Calculated properties

formula	space group	functional	density of states N(E) averaged over approximately EF ± 0.2 eV [states/eV per atom]	Fermi velocity averaged over the Fermi surface [10⁵ m/s]	Hill shear modulus [GPa]	VRH Young's modulus [GPa]	elastic modulus C11 [GPa]	elastic modulus C12 [GPa]
TaRhCo2	P4/mmm	DFT-PBEsol	0.829	3.145	154.4	391.0	430.1	220.3